| crystal | symmetry | system | theory | result |
|---|---|---|---|---|
| LaYPS | R3m | Se substituting for S, 1 in 7 | r²SCAN | density of electronic states g(E) within roughly 0.4 eV on either side of the Fermi level 0.349 states/eV per atom |
| Zr3PtCu2Al3 | P31m, No. 157 | Vac_Cu⁰, 27 atoms/cell | r²SCAN | density of electronic states g(E) within roughly 0.4 eV on either side of the Fermi level 0.563 states/eV per atom |
| Ti2Pt2Pd | P4/mbm | - | rMS-RPBEl | density of electronic states g(E) within roughly 0.4 eV on either side of the Fermi level 0.617 states/eV per atom |
| Hf4C3O | Cmmm, No. 65 | C_i⁰, 32 atoms/cell | HSE | density of electronic states g(E) within roughly 0.4 eV on either side of the Fermi level 0.175 states/eV per atom |
| Cs2Lu2Bi2S | I4/mmm, No. 139 | Vac_Cs⁰, 35 atoms/cell | GGA-PBEsol | density of electronic states g(E) within roughly 0.4 eV on either side of the Fermi level 0.314 states/eV per atom |
| La2PtCu3 | Fmmm, No. 69 | - | SG4 | density of electronic states g(E) within roughly 0.4 eV on either side of the Fermi level 0.625 states/eV per atom |
| Ru2GaB | C2/c, No. 15 | Cu_Ru, 1 in every 12 substituted | r2SCAN+SOC | density of electronic states g(E) within roughly 0.4 eV on either side of the Fermi level 0.403 states/eV per atom |
| BaMg2 | P63/mmc, No. 194 | - | r²SCAN | density of electronic states g(E) within roughly 0.4 eV on either side of the Fermi level 0.768 states/eV per atom |
| Ag5In | P-62m, No. 189 | Pb_In, 1 in every 6 substituted | r²SCAN | density of electronic states g(E) within roughly 0.4 eV on either side of the Fermi level 0.278 states/eV per atom |
| ScB4 | P4/mbm, No. 127 | - | HSE | density of electronic states g(E) within roughly 0.4 eV on either side of the Fermi level 0.103 states/eV per atom |
| Ti3NbGe5Si3 | P2 | neutral Ti vacancy (next to 5 Ge, 2 Nb, 5 Si and 2 Ti), 36-atom cell | rSCAN | density of electronic states g(E) within roughly 0.4 eV on either side of the Fermi level 0.380 states/eV per atom |
| Ca2Ir3Si | R-3m, No. 166 | - | r²SCAN | density of electronic states g(E) within roughly 0.4 eV on either side of the Fermi level 0.586 states/eV per atom |
| Hf2Zr4Si3 | Amm2, No. 38 | - | HSE | density of electronic states g(E) within roughly 0.4 eV on either side of the Fermi level 0.428 states/eV per atom; G_VRH 90.36 GPa; Young's modulus (Voigt–Reuss–Hill average) 223.1 GPa; highest Gamma-point phonon wavenumber of the calculated cell 421.9 cm^-1; enthalpy of mixing ΔH_mix from the P-62m end members Hf2Si and Zr2Si -24.96 meV/atom; Poisson's ratio (Voigt–Reuss–Hill average) 0.234 |
| Mn2FeIr | Fm-3m, No. 225 | - | r²SCAN | density of electronic states g(E) within roughly 0.4 eV on either side of the Fermi level 0.661 states/eV per atom; spin polarisation near the Fermi level 89.37 %; largest local magnetic moment (spin contribution) 3.526 Bohr magnetons; enthalpy of mixing ΔH_mix from the Fm-3m end members Fe3Ir and Mn3Ir 75.14 meV/atom |
| YTi2Rh2 | I4/mmm, No. 139 | - | HSE12 | density of electronic states g(E) within roughly 0.4 eV on either side of the Fermi level 0.673 states/eV per atom |
| Mg3Ag4Al | R-3m, No. 166 | Al_Ag⁰ (next to 6 Ag, 1 Al and 7 Mg), 32 atoms/cell | r2SCAN+D3(BJ) | density of electronic states g(E) within roughly 0.4 eV on either side of the Fermi level 0.236 states/eV per atom |
| La4PtSeS2 | P2/m | neutral S vacancy (site 1 of 2), 32-atom cell | r2SCAN+D3(BJ)+SOC | density of electronic states g(E) within roughly 0.4 eV on either side of the Fermi level 0.702 states/eV per atom |
| Sc5BiTe4 | Immm, No. 71 | Bi_Sc⁰ (site 2 of 3), 30 atoms/cell | HSE | density of electronic states g(E) within roughly 0.4 eV on either side of the Fermi level 0.529 states/eV per atom |
| Zn7Al | C2/m | - | HSE | density of electronic states g(E) within roughly 0.4 eV on either side of the Fermi level 0.286 states/eV per atom |
| Mo3RuCo2Si3 | P3m1, No. 156 | Ga_Si (next to 3 Co, 3 Mo, 1 Ru and 3 Si), 1 in every 12 substituted | LDA | density of electronic states g(E) within roughly 0.4 eV on either side of the Fermi level 0.605 states/eV per atom |
| Ge2SbSe3 | P-1, No. 2 | - | LDA | density of electronic states g(E) within roughly 0.4 eV on either side of the Fermi level 0.219 states/eV per atom |
| Ti3Ta3Si4 | C2, No. 5 | In_Si (site 3 of 3), 1 in every 12 substituted | GGA-PBEsol | density of electronic states g(E) within roughly 0.4 eV on either side of the Fermi level 0.407 states/eV per atom |
| Hf3TaN4 | Pmm2 | neutral C interstitial, 32-atom cell | r2SCAN+D3(BJ) | density of electronic states g(E) within roughly 0.4 eV on either side of the Fermi level 0.271 states/eV per atom |
| Nb5GaSb2 | C2/c | neutral Nb-on-Sb antisite, 32-atom cell | r²SCAN | density of electronic states g(E) within roughly 0.4 eV on either side of the Fermi level 0.602 states/eV per atom |